Relaxed structures from a DFT study of these cases:
- HfCl4 adsorbed on a full inhibitor layer of pyridine (bound by pyridine → pyridine*; 1.9 per nm²) on a disordered RuO2 layer on Ru(0001), with 3.8 OH per nm² (a model of ruthenium's native oxide)
- the reaction HfCl4 → HfCl3* + Cl* at a full inhibitor layer of pyridine (bound by pyridine → pyridine*; 1.9 per nm²) on a disordered RuO2 layer on Ru(0001), with 3.8 OH per nm² (a model of ruthenium's native oxide)
- HfCl4 adsorbed on a full inhibitor layer of pyridine (bound by pyridine → pyridine*; 1.9 per nm²), less one molecule per cell, on a disordered RuO2 layer on Ru(0001), with 3.8 OH per nm² (a model of ruthenium's native oxide)

They can include metastable forms and reference structures, such as a clean host or a free molecule. Learned potentials proposed many of the starting structures, and made any amorphous part.

A slab (C15Cl4H21HfN3O35Ru91, net moment 5.6 μB), relaxed in r2SCAN+rVV10 with the first 25 atoms held:
170
Lattice="13.485 0 0 -6.7425 11.6784 0 0 0 27.5" pbc="T T F"
Ru 1.348 0.779 6
Ru 4.045 0.779 6
Ru 6.742 0.779 6
Ru 9.439 0.779 6
Ru 12.136 0.779 6
Ru 0 3.114 6
Ru 2.697 3.114 6
Ru 5.394 3.114 6
Ru 8.091 3.114 6
Ru 10.788 3.114 6
Ru -1.349 5.45 6
Ru 1.348 5.45 6
Ru 4.045 5.45 6
Ru 6.742 5.45 6
Ru 9.439 5.45 6
Ru -2.697 7.786 6
Ru 0 7.786 6
Ru 2.697 7.786 6
Ru 5.394 7.786 6
Ru 8.091 7.786 6
Ru -4.046 10.121 6
Ru -1.349 10.121 6
Ru 1.348 10.121 6
Ru 4.045 10.121 6
Ru 6.742 10.121 6
Ru 5.393 1.565 8.031
Ru 1.343 3.902 8.028
Ru 9.433 3.881 8.006
Ru -2.677 6.225 8.027
Ru -0.025 6.237 8.04
Ru 8.082 6.255 8.035
Ru -4.051 8.544 8.049
Ru -1.354 8.566 8.044
Ru 1.346 8.563 8.032
Ru 6.743 8.559 8.036
Ru -5.376 10.911 8.036
Ru -2.709 10.896 8.034
Ru 0.004 1.541 8.074
Ru 8.103 1.548 8.064
Ru 10.789 1.529 8.071
Ru 2.677 1.575 8.079
Ru -1.361 3.897 8.063
Ru 4.049 3.892 8.056
Ru 6.75 3.873 8.058
Ru 2.72 6.231 8.051
Ru 5.392 6.225 8.059
Ru 4.073 8.592 8.065
Ru -0.003 10.897 8.05
Ru 2.712 10.877 8.085
Ru 5.398 10.912 8.065
Ru 9.434 5.416 10.014
Ru 1.332 5.53 10.038
Ru 6.681 0.742 10.115
Ru 4.048 0.867 10.113
Ru 8.105 3.048 10.127
Ru 5.429 3.068 10.134
Ru 10.715 3.071 10.065
Ru -0.031 3.186 10.072
Ru 6.755 5.412 10.07
Ru -2.709 7.725 10.091
Ru -0.031 7.795 10.112
Ru 2.763 7.798 10.086
Ru 1.243 10.025 10.123
Ru -3.982 10.051 10.106
Ru -1.306 10.125 10.124
Ru 6.824 10.253 10.069
Ru 1.328 0.834 10.199
Ru 9.45 0.847 10.203
Ru 12.182 0.855 10.223
Ru 2.614 3.169 10.168
Ru -1.316 5.446 10.217
Ru 4.082 5.457 10.153
Ru 5.424 7.707 10.156
Ru 8.138 7.797 10.17
Ru 4.242 10.07 10.281
O 2.57 10.737 11.391
O -0.655 4.238 11.813
O -2.827 9.766 11.838
O 9.223 2.093 11.87
O 9.516 5.031 11.902
O 6.52 0.444 12
O 4.02 1.296 11.997
O 6.68 5.052 12.013
O 1.124 6.076 12.005
O 2.162 3.473 12.079
O 5.61 7.457 12.123
O 2.931 7.942 12.061
O 1.34 1.062 12.206
O 12.023 1.262 12.167
O 5.037 10.079 12.206
O 8.331 7.624 12.254
Ru -3.911 11.494 12.304
Ru 6.517 11.467 12.336
Ru 4.039 3.239 12.356
O 4.038 5.305 12.351
Ru 6.741 8.983 12.372
Ru 7.157 2.253 12.476
Ru 1.62 9.34 12.635
Ru -2.197 5.415 12.749
Ru -0.357 7.454 12.687
Ru -3.099 7.922 12.654
Ru -0.906 10.318 12.757
O -5.396 10.359 12.864
Ru 8.123 5.715 13.114
Ru 0.808 4.515 13.163
O 5.6 2.794 13.282
Ru 2.59 6.464 13.258
Ru 5.652 5.998 13.412
O 8.068 3.754 13.585
O -1.543 8.611 13.622
O 10.984 3.81 13.848
O -0.571 5.808 13.834
O -3.516 6.393 13.826
O 1.216 7.836 13.831
O 0.671 10.484 13.785
O -2.509 11.142 13.849
H 7.896 0.384 14.016
Ru 9.532 2.479 13.99
O 0.166 3.005 13.994
Ru 11.984 2.104 14.112
H 4.455 0.338 14.212
O 7.841 1.363 14.166
H 4.405 9.591 14.234
O 13.154 0.434 14.388
O 10.494 0.912 14.435
O 4.192 7.033 14.366
O 7.142 6.54 14.511
N 6.404 9.186 14.482
H 0.553 0.791 14.578
H 5.611 3.771 14.567
Cl 3.118 2.186 14.838
O 2.192 5.054 14.798
O 5.21 4.596 14.941
H -5.074 8.897 14.875
C 5.191 9.468 14.966
H 4.127 6.893 15.334
C 7.446 9.098 15.32
H 1.56 5.469 15.409
H 9.257 5.01 15.492
H -1.444 4.574 15.82
N 9.196 2.991 15.938
N -1.426 2.531 16.104
C 8.987 4.282 16.245
Hf 3.707 4.108 16.268
C 4.965 9.615 16.324
H 12.152 0.518 16.516
H 9.078 1.02 16.521
C -1.44 3.789 16.566
C 7.299 9.253 16.685
H 3.959 9.814 16.671
C 8.908 2.039 16.841
C 12.114 1.502 16.964
C 6.032 9.495 17.2
Cl 4.026 6.295 17.308
H 8.169 9.174 17.323
C 8.46 4.662 17.465
Cl 1.688 3.825 17.561
H 8.27 5.711 17.647
Cl 5.062 2.785 17.672
C -1.481 4.054 17.923
C 8.418 2.358 18.092
C 12.111 1.705 18.331
H -1.505 5.083 18.256
H 5.882 9.59 18.269
C 8.172 3.688 18.407
H 8.19 1.562 18.788
C -1.454 3.001 18.822
H 12.161 0.85 18.992
H 7.739 3.954 19.363
H -1.471 3.187 19.888

A slab (C15H21N3O35Ru91, net moment 4.8 μB), relaxed in r2SCAN+rVV10 with the first 25 atoms held:
165
Lattice="13.485 0 0 -6.7425 11.6784 0 0 0 27.5" pbc="T T F"
Ru 1.348 0.779 6
Ru 4.045 0.779 6
Ru 6.742 0.779 6
Ru 9.439 0.779 6
Ru 12.136 0.779 6
Ru 0 3.114 6
Ru 2.697 3.114 6
Ru 5.394 3.114 6
Ru 8.091 3.114 6
Ru 10.788 3.114 6
Ru -1.349 5.45 6
Ru 1.348 5.45 6
Ru 4.045 5.45 6
Ru 6.742 5.45 6
Ru 9.439 5.45 6
Ru -2.697 7.786 6
Ru 0 7.786 6
Ru 2.697 7.786 6
Ru 5.394 7.786 6
Ru 8.091 7.786 6
Ru -4.046 10.121 6
Ru -1.349 10.121 6
Ru 1.348 10.121 6
Ru 4.045 10.121 6
Ru 6.742 10.121 6
Ru 5.392 1.563 8.024
Ru 1.344 3.898 8.029
Ru 9.426 3.876 8.018
Ru -2.677 6.226 8.022
Ru -0.022 6.241 8.038
Ru 2.724 6.24 8.049
Ru 8.081 6.254 8.035
Ru -1.353 8.564 8.043
Ru 1.349 8.563 8.036
Ru 6.745 8.559 8.036
Ru -5.372 10.914 8.036
Ru -2.71 10.892 8.034
Ru 0.009 1.536 8.075
Ru 10.783 1.532 8.072
Ru 2.669 1.566 8.07
Ru 8.102 1.551 8.074
Ru -1.357 3.897 8.057
Ru 4.045 3.901 8.053
Ru 6.752 3.874 8.055
Ru 5.396 6.226 8.061
Ru -4.048 8.545 8.051
Ru 4.072 8.593 8.073
Ru -0.003 10.898 8.053
Ru 2.714 10.88 8.091
Ru 5.394 10.913 8.062
Ru 9.436 5.417 10.013
Ru 1.342 5.527 10.027
Ru 6.677 0.742 10.106
Ru 4.047 0.868 10.099
Ru 5.394 3.087 10.108
Ru 10.731 3.083 10.056
Ru -0.026 3.182 10.074
Ru 2.628 3.172 10.139
Ru 6.761 5.409 10.078
Ru 4.086 5.465 10.147
Ru -2.705 7.722 10.092
Ru -0.03 7.799 10.113
Ru 2.772 7.797 10.109
Ru -3.973 10.048 10.116
Ru 1.244 10.027 10.128
Ru -1.303 10.125 10.122
Ru 6.825 10.256 10.058
Ru 1.314 0.84 10.239
Ru 9.435 0.85 10.218
Ru 12.169 0.85 10.208
Ru 8.111 3.035 10.162
Ru -1.308 5.449 10.203
Ru 5.43 7.712 10.16
Ru 8.145 7.795 10.161
Ru 4.242 10.073 10.276
O 2.577 10.731 11.394
O -0.671 4.232 11.777
O 9.039 2.074 11.898
O 9.531 5.005 11.901
O -2.817 9.793 11.859
O 6.518 0.473 12.005
O 4.026 1.307 11.976
O 6.713 5.034 12.035
O 1.146 6.057 11.984
O 2.294 3.454 12.092
O 5.619 7.46 12.121
O 2.981 7.918 12.105
O 1.347 1.094 12.238
O 12.002 1.246 12.16
O 8.365 7.626 12.224
O 5.062 10.089 12.195
Ru -3.904 11.515 12.311
Ru 6.55 11.476 12.318
Ru 4.176 3.24 12.372
O 4.111 5.281 12.362
Ru 6.755 8.981 12.352
Ru 7.057 2.271 12.592
Ru -3.072 7.932 12.648
Ru 1.646 9.299 12.629
Ru -2.177 5.41 12.727
Ru -0.331 7.439 12.684
Ru -0.879 10.326 12.746
O -5.384 10.357 12.871
Ru 0.855 4.484 13.126
Ru 8.162 5.715 13.118
Ru 2.615 6.385 13.249
Ru 5.727 5.969 13.467
O 5.46 2.614 13.554
O 8.04 3.788 13.643
O -1.509 8.614 13.616
O 10.991 3.811 13.825
O -0.539 5.77 13.803
O -3.479 6.402 13.818
O 1.246 7.785 13.826
O 0.712 10.476 13.761
O 0.179 2.956 13.903
O -2.436 11.241 13.858
H 7.908 0.406 14.039
Ru 9.507 2.508 14.004
H 4.615 0.462 14.055
Ru 11.981 2.083 14.073
H 4.324 9.276 14.127
O 7.825 1.374 14.24
O 13.062 0.366 14.377
O 10.495 0.945 14.491
O 7.227 6.651 14.468
O 4.193 6.833 14.52
N 6.347 9.153 14.461
O 2.248 4.825 14.59
H 5.676 3.825 14.687
H 5.659 11.439 14.739
H -5.132 9.096 14.939
C 5.087 9.291 14.891
O 5.517 4.749 14.951
H 4.143 6.183 15.243
C 7.355 9.202 15.343
H 1.774 5.155 15.365
H 9.568 5.037 15.513
H -0.988 4.584 15.571
N 9.268 3.034 15.941
N -1.329 2.599 16.044
C 4.79 9.495 16.232
C 9.217 4.339 16.262
C -1.017 3.863 16.38
H 8.904 1.086 16.497
H 3.754 9.605 16.526
H 11.823 0.665 16.666
C 7.135 9.394 16.693
C 8.852 2.114 16.829
C 12.088 1.66 16.997
C 5.829 9.541 17.148
H 7.98 9.435 17.366
C 8.732 4.763 17.486
C -0.768 4.22 17.693
H 8.683 5.825 17.686
H -0.532 5.251 17.921
C 8.37 2.476 18.072
H 5.628 9.692 18.203
C 12.33 1.951 18.327
C 8.297 3.822 18.407
C -0.833 3.253 18.687
H 8.037 1.704 18.753
H 12.264 1.16 19.062
H 7.896 4.13 19.365
H -0.638 3.508 19.721

A slab (C15H21N3O35Ru91, net moment 3.1 μB), relaxed in r2SCAN+rVV10 with the first 25 atoms held:
165
Lattice="13.485 0 0 -6.7425 11.6784 0 0 0 27.5" pbc="T T F"
Ru 1.348 0.779 6
Ru 4.045 0.779 6
Ru 6.742 0.779 6
Ru 9.439 0.779 6
Ru 12.136 0.779 6
Ru 0 3.114 6
Ru 2.697 3.114 6
Ru 5.394 3.114 6
Ru 8.091 3.114 6
Ru 10.788 3.114 6
Ru -1.349 5.45 6
Ru 1.348 5.45 6
Ru 4.045 5.45 6
Ru 6.742 5.45 6
Ru 9.439 5.45 6
Ru -2.697 7.786 6
Ru 0 7.786 6
Ru 2.697 7.786 6
Ru 5.394 7.786 6
Ru 8.091 7.786 6
Ru -4.046 10.121 6
Ru -1.349 10.121 6
Ru 1.348 10.121 6
Ru 4.045 10.121 6
Ru 6.742 10.121 6
Ru 5.392 1.563 8.023
Ru 1.344 3.898 8.029
Ru 9.426 3.876 8.018
Ru -2.677 6.226 8.023
Ru -0.022 6.24 8.038
Ru 2.724 6.239 8.05
Ru 8.081 6.254 8.035
Ru -4.049 8.544 8.049
Ru -1.353 8.565 8.044
Ru 1.349 8.563 8.036
Ru 6.745 8.559 8.036
Ru -5.372 10.915 8.037
Ru -2.708 10.892 8.035
Ru 0.008 1.538 8.073
Ru 10.783 1.531 8.072
Ru 2.672 1.567 8.073
Ru 8.102 1.55 8.074
Ru -1.357 3.896 8.058
Ru 4.045 3.9 8.053
Ru 6.752 3.874 8.055
Ru 5.396 6.224 8.061
Ru 4.072 8.592 8.072
Ru -0.004 10.897 8.054
Ru 2.714 10.88 8.09
Ru 5.396 10.912 8.062
Ru 9.435 5.417 10.013
Ru 1.341 5.527 10.028
Ru 6.678 0.742 10.105
Ru 4.047 0.869 10.102
Ru 5.4 3.085 10.108
Ru 10.731 3.083 10.056
Ru -0.026 3.184 10.075
Ru 2.628 3.171 10.145
Ru 6.76 5.409 10.079
Ru 4.086 5.465 10.148
Ru -2.705 7.723 10.091
Ru -0.029 7.797 10.112
Ru 2.771 7.797 10.107
Ru -3.979 10.049 10.111
Ru 1.243 10.027 10.128
Ru -1.305 10.122 10.128
Ru 6.826 10.257 10.061
Ru 1.318 0.84 10.225
Ru 9.435 0.85 10.217
Ru 12.174 0.851 10.209
Ru 8.109 3.032 10.162
Ru -1.311 5.446 10.202
Ru 5.429 7.71 10.159
Ru 8.144 7.795 10.163
Ru 4.242 10.072 10.274
O 2.578 10.733 11.392
O -0.666 4.233 11.784
O 9.047 2.078 11.895
O 9.53 5.01 11.902
O -2.805 9.794 11.851
O 6.522 0.476 12.005
O 4.028 1.308 11.981
O 6.71 5.037 12.037
O 1.145 6.064 11.984
O 2.282 3.458 12.096
O 5.615 7.463 12.121
O 2.976 7.925 12.102
O 1.343 1.085 12.228
O 12.003 1.247 12.157
O 8.363 7.629 12.228
O 5.053 10.082 12.192
Ru -3.904 11.51 12.299
Ru 6.532 11.467 12.32
Ru 4.165 3.254 12.361
O 4.107 5.294 12.358
Ru 6.749 8.983 12.361
Ru 7.06 2.274 12.593
Ru -3.074 7.936 12.649
Ru 1.647 9.309 12.632
Ru -2.175 5.415 12.726
Ru -0.332 7.447 12.687
Ru -0.876 10.33 12.75
O -5.387 10.362 12.871
Ru 0.853 4.496 13.133
Ru 8.16 5.717 13.119
Ru 2.612 6.397 13.25
O 5.458 2.624 13.537
Ru 5.723 5.979 13.465
O 8.042 3.788 13.648
O -1.512 8.619 13.617
O 10.993 3.806 13.818
O -0.542 5.778 13.805
O -3.479 6.405 13.818
O 1.245 7.795 13.828
O 0.71 10.478 13.769
O 0.196 2.961 13.932
O -2.448 11.244 13.856
H 7.91 0.406 14.038
H 4.605 0.468 14.038
Ru 9.514 2.504 13.999
Ru 11.98 2.087 14.074
O 7.83 1.374 14.236
H 4.336 9.427 14.15
O 13.126 0.407 14.387
O 10.498 0.934 14.457
O 7.225 6.651 14.47
O 4.195 6.871 14.505
N 6.349 9.192 14.468
H 0.525 0.766 14.558
O 2.247 4.844 14.598
H 5.653 3.834 14.677
O 5.501 4.758 14.947
H -5.13 9.041 14.93
C 5.107 9.398 14.906
H 4.14 6.249 15.251
C 7.367 9.197 15.34
H 1.77 5.181 15.368
H 9.522 5.034 15.504
H -1.056 4.572 15.642
N 9.27 3.026 15.939
N -1.34 2.564 16.042
C 9.183 4.33 16.254
C 4.827 9.593 16.251
C -1.072 3.824 16.426
H 8.959 1.071 16.504
H 11.905 0.591 16.562
H 3.799 9.745 16.553
C 7.168 9.395 16.692
C 8.875 2.099 16.829
C 12.108 1.579 16.953
C 5.871 9.585 17.159
H 8.02 9.392 17.359
C 8.675 4.747 17.47
H 8.592 5.809 17.662
C -0.851 4.137 17.756
H -0.652 5.165 18.028
C 8.375 2.454 18.067
H 5.685 9.728 18.218
C 12.327 1.829 18.295
C 8.258 3.8 18.393
C -0.893 3.128 18.709
H 8.06 1.677 18.751
H 12.289 1.008 18.999
H 7.84 4.102 19.345
H -0.72 3.35 19.755

A slab (C15Cl4H21HfN3O35Ru91, net moment 3.6 μB), relaxed in r2SCAN+rVV10 with the first 25 atoms held:
170
Lattice="13.485 0 0 -6.7425 11.6784 0 0 0 27.5" pbc="T T F"
Ru 1.348 0.779 6
Ru 4.045 0.779 6
Ru 6.742 0.779 6
Ru 9.439 0.779 6
Ru 12.136 0.779 6
Ru 0 3.114 6
Ru 2.697 3.114 6
Ru 5.394 3.114 6
Ru 8.091 3.114 6
Ru 10.788 3.114 6
Ru -1.349 5.45 6
Ru 1.348 5.45 6
Ru 4.045 5.45 6
Ru 6.742 5.45 6
Ru 9.439 5.45 6
Ru -2.697 7.786 6
Ru 0 7.786 6
Ru 2.697 7.786 6
Ru 5.394 7.786 6
Ru 8.091 7.786 6
Ru -4.046 10.121 6
Ru -1.349 10.121 6
Ru 1.348 10.121 6
Ru 4.045 10.121 6
Ru 6.742 10.121 6
Ru 2.683 1.576 8.045
Ru 5.399 1.57 8.04
Ru 1.341 3.893 8.016
Ru 9.427 3.876 8.021
Ru -2.679 6.228 8.033
Ru -0.026 6.241 8.033
Ru 2.724 6.238 8.047
Ru 8.084 6.258 8.043
Ru -1.358 8.562 8.048
Ru 1.351 8.559 8.023
Ru 6.747 8.555 8.04
Ru -5.38 10.893 8.033
Ru -2.707 10.901 8.035
Ru -0.004 10.905 8.037
Ru 0 1.54 8.06
Ru 10.787 1.524 8.074
Ru 8.104 1.551 8.071
Ru -1.362 3.896 8.054
Ru 4.049 3.893 8.054
Ru 6.751 3.873 8.054
Ru 5.389 6.222 8.06
Ru -4.053 8.555 8.094
Ru 4.07 8.586 8.078
Ru 2.721 10.884 8.082
Ru 5.4 10.902 8.075
Ru 9.423 5.413 10.025
Ru 1.338 5.507 10.013
Ru 6.683 0.744 10.111
Ru 1.358 0.777 10.09
Ru 4.029 0.82 10.072
Ru 2.618 3.147 10.138
Ru 5.397 3.078 10.136
Ru 10.739 3.081 10.057
Ru -0.031 3.174 10.055
Ru 4.067 5.435 10.146
Ru 6.748 5.405 10.068
Ru -2.682 7.715 10.134
Ru -0.018 7.804 10.113
Ru 2.768 7.782 10.121
Ru 1.252 10.033 10.097
Ru -3.966 10.098 10.144
Ru -1.301 10.137 10.085
Ru 6.828 10.22 10.091
Ru 9.436 0.846 10.212
Ru 12.188 0.846 10.22
Ru 8.108 3.029 10.156
Ru -1.315 5.435 10.195
Ru 5.419 7.692 10.17
Ru 8.127 7.782 10.205
Ru 4.23 10.052 10.282
O 2.578 10.725 11.375
O -0.682 4.153 11.77
O 9.041 2.042 11.904
O 9.433 4.966 11.905
O 6.5 0.414 11.989
O 3.952 1.129 12.027
O 6.648 5 12.023
O 1.159 5.944 11.976
O -3.073 9.937 11.971
O 1.317 0.855 12.071
O 2.185 3.333 12.079
O 5.553 7.411 12.139
O 2.971 7.819 12.113
O 11.953 1.188 12.16
O 4.963 10.016 12.212
O 8.234 7.591 12.293
Ru 4.049 3.086 12.357
O 4.037 5.181 12.375
Ru 6.674 8.943 12.43
Ru 6.445 11.393 12.365
Ru 1.636 9.221 12.539
Ru 7.044 2.207 12.554
Ru -0.354 7.339 12.598
Ru -3.256 7.996 12.647
Ru -2.261 5.35 12.704
Ru -0.923 10.258 12.678
Ru -3.928 11.553 12.909
Ru 0.778 4.386 13.122
Ru 8.075 5.669 13.14
O -5.54 10.331 13.07
Ru 2.562 6.33 13.26
Ru 5.628 5.919 13.41
O 5.447 2.575 13.486
O -1.567 8.526 13.458
O 0.689 10.393 13.647
O 7.97 3.724 13.653
O 1.181 7.727 13.749
O 10.929 3.768 13.823
O -0.595 5.708 13.753
O -3.535 6.391 13.762
O 0.095 2.897 13.92
H 7.886 0.335 13.988
Ru 9.451 2.452 13.998
O -2.27 11.025 14.016
Ru 11.901 2.043 14.1
H 4.216 9.643 14.126
O 7.779 1.295 14.207
H 4.771 0.164 14.446
O 13.002 0.364 14.403
O 10.399 0.881 14.449
O 7.112 6.508 14.524
N 6.166 9.134 14.543
H 5.447 3.612 14.631
H 0.415 0.66 14.66
O 4.12 6.727 14.651
Cl 2.481 1.256 14.766
O 2.155 4.871 14.779
H 4.188 7.66 14.913
C 4.933 9.493 14.928
O 5.231 4.527 14.956
H 8.122 8.801 15.104
H 1.491 5.301 15.351
H 9.575 4.968 15.531
C 7.135 9.057 15.462
H -1.022 4.525 15.641
N 9.202 2.978 15.949
N -1.384 2.534 16.065
C 9.19 4.281 16.274
Hf 3.874 5.203 16.276
C 4.603 9.693 16.259
C -1.022 3.779 16.426
H 8.777 1.039 16.495
H 3.58 9.934 16.517
H 11.781 0.582 16.615
C 8.75 2.067 16.827
C 6.891 9.285 16.805
C 12.064 1.558 16.984
Cl 2.1 6.681 17.118
C 5.6 9.578 17.218
Cl 3.397 3.212 17.425
C 8.695 4.718 17.488
H 7.706 9.202 17.511
C -0.672 4.079 17.729
H 8.667 5.779 17.692
Cl 5.464 6.179 17.737
H -0.36 5.086 17.971
C 8.254 2.441 18.061
C 12.394 1.797 18.306
H 5.373 9.708 18.269
C 8.208 3.788 18.394
H 7.883 1.679 18.734
C -0.701 3.074 18.687
H 12.357 0.982 19.016
H 7.783 4.11 19.336
H -0.415 3.281 19.71

A slab (C10Cl4H16HfN2O35Ru91, net moment 1.5 μB), relaxed in r2SCAN+rVV10 with the first 25 atoms held:
159
Lattice="13.485 0 0 -6.7425 11.6784 0 0 0 27.5" pbc="T T F"
Ru 1.348 0.779 6
Ru 4.045 0.779 6
Ru 6.742 0.779 6
Ru 9.439 0.779 6
Ru 12.136 0.779 6
Ru 0 3.114 6
Ru 2.697 3.114 6
Ru 5.394 3.114 6
Ru 8.091 3.114 6
Ru 10.788 3.114 6
Ru -1.349 5.45 6
Ru 1.348 5.45 6
Ru 4.045 5.45 6
Ru 6.742 5.45 6
Ru 9.439 5.45 6
Ru -2.697 7.786 6
Ru 0 7.786 6
Ru 2.697 7.786 6
Ru 5.394 7.786 6
Ru 8.091 7.786 6
Ru -4.046 10.121 6
Ru -1.349 10.121 6
Ru 1.348 10.121 6
Ru 4.045 10.121 6
Ru 6.742 10.121 6
Ru 5.392 1.56 8.034
Ru 1.342 3.895 8.032
Ru 9.424 3.873 8.019
Ru -2.676 6.222 8.02
Ru -0.023 6.238 8.036
Ru 2.721 6.238 8.049
Ru 8.082 6.246 8.031
Ru -4.046 8.547 8.038
Ru -1.351 8.566 8.04
Ru 1.349 8.57 8.038
Ru 6.741 8.559 8.021
Ru -5.373 10.918 8.035
Ru -2.706 10.895 8.037
Ru 0.007 1.539 8.076
Ru 10.783 1.53 8.08
Ru 2.672 1.567 8.076
Ru 8.098 1.551 8.08
Ru -1.356 3.897 8.058
Ru 4.045 3.897 8.053
Ru 6.749 3.87 8.054
Ru 5.397 6.224 8.055
Ru 4.068 8.593 8.072
Ru 0.002 10.9 8.063
Ru 2.712 10.883 8.087
Ru 5.392 10.918 8.06
Ru 9.432 5.412 10.013
Ru 1.337 5.521 10.032
Ru 6.681 0.737 10.132
Ru 4.043 0.864 10.113
Ru 5.392 3.082 10.117
Ru 10.734 3.085 10.059
Ru -0.031 3.181 10.079
Ru 6.76 5.402 10.076
Ru 4.085 5.462 10.141
Ru -2.702 7.725 10.075
Ru -0.027 7.798 10.107
Ru 2.76 7.791 10.108
Ru 8.153 7.786 10.126
Ru -3.99 10.067 10.102
Ru -1.315 10.118 10.121
Ru 6.82 10.258 10.052
Ru 1.319 0.826 10.221
Ru 12.172 0.844 10.218
Ru 9.434 0.853 10.227
Ru 8.109 3.031 10.172
Ru 2.625 3.167 10.151
Ru -1.309 5.452 10.213
Ru 5.411 7.707 10.156
Ru 1.244 10.023 10.154
Ru 4.239 10.068 10.274
O 2.596 10.751 11.386
O -0.694 4.223 11.779
O -2.752 9.806 11.838
O 9.032 2.096 11.903
O 9.507 5.006 11.908
O 6.558 0.442 12.04
O 4.021 1.278 11.998
O 6.696 5.05 12.037
O 1.139 6.043 11.999
O 2.26 3.432 12.095
O 5.601 7.469 12.087
O 2.938 7.907 12.072
O 1.331 1.029 12.247
O 11.968 1.213 12.175
O 8.405 7.623 12.153
Ru 6.793 8.964 12.229
O 5.081 10.019 12.188
O 4.085 5.284 12.341
Ru -3.919 11.485 12.345
Ru 4.144 3.238 12.374
Ru 6.507 11.439 12.35
Ru 7.048 2.263 12.591
Ru -3.062 7.933 12.611
Ru -2.19 5.415 12.72
Ru -0.341 7.419 12.653
Ru 1.697 9.35 12.687
Ru -0.909 10.292 12.771
O -5.432 10.284 12.892
Ru 0.843 4.467 13.135
Ru 8.145 5.763 13.104
Ru 2.619 6.372 13.251
Ru 5.708 6.015 13.448
O 5.458 2.647 13.519
O -1.525 8.591 13.593
O 8.014 3.834 13.657
O 11.007 3.841 13.837
O -0.556 5.771 13.793
O -3.491 6.428 13.791
O 0.166 2.924 13.897
O 1.186 7.837 13.897
O -2.483 11.177 13.87
Ru 9.489 2.591 14.029
O 0.583 10.401 14.026
H 4.561 0.379 14.145
H 7.903 0.468 14.137
Ru 11.96 2.08 14.086
O 7.804 1.436 14.271
O 7.169 6.86 14.344
O 12.937 0.27 14.381
O 2.288 4.777 14.542
O 4.203 6.89 14.458
Cl 3.297 9.751 14.502
O 10.437 1.045 14.56
H 5.934 3.932 14.726
H 5.497 11.347 14.683
O 5.565 4.806 14.926
H 4.121 6.427 15.307
H 1.914 5.138 15.364
H 9.723 5.166 15.5
H -0.84 4.551 15.61
Hf 1.089 9.157 15.679
N 9.274 3.194 15.956
N -1.329 2.59 16.066
C 9.342 4.501 16.263
C -0.926 3.825 16.41
Cl -1.105 9.167 16.508
H 8.785 1.279 16.558
H 11.648 0.686 16.68
Cl 1.754 7.079 16.76
C 8.82 2.315 16.863
C 12 1.653 17.012
Cl 1.924 10.583 17.403
C 8.946 4.968 17.503
C -0.657 4.158 17.726
H 9.005 6.03 17.701
H -0.333 5.165 17.953
C 8.42 2.721 18.121
C 12.251 1.922 18.345
C 8.473 4.069 18.447
C -0.808 3.191 18.711
H 8.061 1.973 18.817
H 12.108 1.136 19.075
H 8.145 4.414 19.42
H -0.599 3.425 19.747
